Computed values

At the r2SCAN level, Li3ClI2 [No. 44] (under biaxial strain of -0.75% in the (001) plane) (remark: without LO-TO splitting) shows a highest-frequency Γ mode without LO–TO splitting of 359 1/cm.

At the HSE06 level, calcium cadmium zinc telluride (CaCd2Zn2Te5) [No. 160] (+1.5% axial strain in the [0001] direction) shows a calculated minimum direct band gap of 1.531 eV, an elastic strain energy of 1.403 meV per atom and a uniaxial stress (+ tensile, − compressive) of 0.881 GPa.

At the r2SCAN level, indium gallium nitride (InGa6N7) [No. 160] shows a cell volume per atom of 11.9 Å³/atom.

According to PBEsol, PbCl2F [No. 139] has an orientationally averaged effective hole mass (harmonic average) of 0.534 m_e and a highest Gamma-point phonon wavenumber of the calculated cell of 392.6 1/cm.

According to rev-vdW-DF2, yttrium rhodium fluoride (YRhF6) [No. 148] (remark: doubtful: it relaxed to a cell whose proportions differ from the given one's by over 8%) has an orientationally averaged effective hole mass (harmonic average) of 4.303 m_e.

According to mBJ, lithium gold hydride (LiAuH2) [No. 166] (-2% axial strain in the [11-20] direction) has a calculated band gap Eg of 0.98 eV.

At the HSE06 level, barium rhodium gallium arsenide (BaRh2GaAs) [No. 107] (under biaxial strain of -0.5% in the (100) plane) shows a density of electronic states g(E) within roughly 0.2 eV on either side of the Fermi level of 0.203 states/eV per atom, an elastic strain energy of 0.441 meV per atom and an average in-plane stress (tensile positive) of -0.654 GPa.

According to LDA, Ti3Mo3Al2 intermetallic [No. 25] (remark: doubtful: it includes the strain energy of another functional's geometry) has a formation energy per atom of -0.23 eV atom⁻¹.